r²SCAN-D4//ωB97X-D3(BJ) run on gaseous Rh(CH3)3F3 (remark: a species has a lower, rearranged form) finished: energy of the quartet relative to the doublet = 76.7 kJ/mol